Calculated properties

Within DFT-r2SCAN, a free-standing 1.89 nm thick (111) film of Al3Sc (Pm-3m) (8 atomic layers, with 3.5 F atoms/nm² adsorbed in an ordered layer on the top face) is found to have a relaxed interlayer distance between layers 1 and 2 from the top of 2.388 Å, a relaxed interlayer distance between layers 2 and 3 from the top of 2.379 Å and a relaxed interlayer distance between layers 3 and 4 from the top of 2.365 Å.
orthorhombic LaPdSn (Pnma, orthorhombic) (r2SCAN cell and atomic positions, with c > a > b) was studied in r²SCAN + Boltzmann transport with a constant mean free path (remark: not checked against measurements), where its transverse orbital magnetoresistance Δρ/ρ at Bλ = 100 T nm (averaged over three axes) equals 2.9 %, its transverse orbital magnetoresistance Δρ/ρ at Bλ = 1000 T nm (averaged over three axes) equals 60 %, its three-axis-averaged longitudinal orbital magnetoresistance at Bλ = 100 T·nm equals 1.3 % and its three-axis-averaged longitudinal orbital magnetoresistance at Bλ = 1000 T·nm equals 23 %.
the aqueous cleavage of the Si-O bond of SiF3-OSiH3 (a cluster model of SiO2) by HF with H3O⁺ (3 further explicit waters, etchant at 1 mol/L, its parts already together, associative path) was studied in B3LYP-D4/C-PCM (remark: this method missed its lab check), where its free-energy increase ΔG at 25 °C between the two states identified by ωB97M-V as setting the barrier equals 59.4 kJ mol⁻¹.
A Ga atom (bonded to 4 O; 3.67 Å from the defect) at interstitial H (charge -1; as a hydroxyl; nearest metals Ga at 2.4 Å, In at 2.6 Å, In at 2.6 Å, Zn at 3.0 Å and Ga at 3.2 Å) in a-InGaZnO4 cooled at a rate of 270 × 10¹² K/s was studied in LAK on r²SCAN geometries (remark: such values missed their lab check; a learned potential made the glass; it may ionize in a larger cell; metals trap two of the electrons, and in HSE06 such forms are almost never as stable as charge +1; includes a lasting rearrangement of the glass), where its gallium-71 quadrupolar coupling C_Q equals -10.0 MHz.
Within scalar-relativistic CCSD(T), an isolated pair of neutral Ne and Te atoms (lowest electronic state found, relative to the separate atoms) (remark: not checked against measurements) is found to have an interatomic potential at 0.5 Å of 1015.1 eV, an interatomic potential at 0.6 Å of 581.9 eV, an interatomic potential at 0.7 Å of 358.4 eV, an interatomic potential at 0.8 Å of 229.1 eV, an interatomic potential at 0.9 Å of 143.9 eV and an interatomic potential at 1 Å of 89.27 eV.
wurtzite GaN with Y on 33.3% of the cation sites ((0001) film at +1% biaxial strain, one quasi-random Ga32Y16N48 cell, single domain) was studied in DFT-PBEsol (remark: not checked against measurements), where its C11 equals 221 GPa, its C12 equals 118 GPa, its C13 equals 109 GPa, its C33 equals 193 GPa and its C44 equals 65 GPa.
cyclo-CH(O)CH2CH2CHCHCH adsorbed on Ru(10-11) was studied in rev-vdW-DF2, where its d_min(O–Ru), adsorbate O to surface Ru equals 2.08 Å, its d_min(C–Ru), adsorbate C to surface Ru equals 2.11 Å, its d_min(H–Ru), adsorbate H to surface Ru equals 2.00 Å, its oxygen–carbon bond length in the adsorbate equals 1.44 Å, its maximum C–C bond distance in the adsorbate equals 1.53 Å and its carbon–hydrogen bond length in the adsorbate equals 1.14 Å.
gaseous Pt(SiH2CH3)(MeCp)(CH3)2 was studied in ωB97X-D3(BJ), where its total dipole moment equals 2.06 D.
Within r²SCAN on HSE06 geometries, the nitrogen-vacancy pair (N_C–Vac_C) in 3C-SiC (3C polytype, charge 0, spin 1/2, about Cs symmetry, nucleus: Si with 3 C at 1.87 to 1.92 Å and 1 Si at 2.64 Å, with the most spin, mean of 2 alike) (remark: the isotropic part lacks core polarization) is found to have a ²⁹Si isotropic hf coupling (Axx + Ayy + Azz)/3 of -234 MHz and a ²⁹Si anisotropic HFCC A_aniso (A∥ = A_iso + 2A_aniso) of -28.4 MHz.
Within RPBE ΔSCF on r²SCAN+rVV10 geometries, an Al atom (bonded to F and 2 C, and to 2 Cu of the surface) of intact adsorbed AlMe2F on clean Cu(111) (surface concentration Γ = 1.14 nm⁻²) (remark: its lab check passed, but had no case like this; its calibration, in a metal, may not carry over) is found to have an Al 2p3/2 core-level binding energy relative to EF (calibrated against one experimental peak) of 72.58 eV.
Within r²SCAN+rVV10, a substrate-free Hf0.5Zr0.5O2 film 4 cation layers thick, cut parallel to the (001) plane of the monoclinic P21/c crystal (alternate-plane Hf/Zr ordering, with in-plane lattice relaxation, areas of the bulk-truncated slab, bare surfaces) (remark: not checked against measurements; the film left that phase as it relaxed, and what it became depends on the search) is found to have a lower principal in-plane strain from the bulk's lattice (positive if tensile) of -8.39 %, a higher principal in-plane strain from the bulk's lattice (positive if tensile) of 6.52 % and an energy gained by relaxing the in-plane lattice of 242.6 meV per cation.
Within PBEsol on HSE06 geometries, the zirconium-hydrogen pair (Zr_Si–H_i) in low quartz (SiO2) (charge 0, spin 1/2, about C1 symmetry, nucleus: O with 2 Si at 1.61 to 1.62 Å, 3.47 Å from the atom with the most spin) (remark: this charge is never the stable one) is found to have an isotropic hyperfine parameter a for ¹⁷O of -59.3 MHz, an axial component of the ¹⁷O hyperfine tensor, (A∥ − A_iso)/2 of -1.99 MHz, an eQV_zz/h at the ¹⁷O nucleus of -5.17 MHz and a spin density integrated over the atom's Voronoi cell of 0.047 electrons.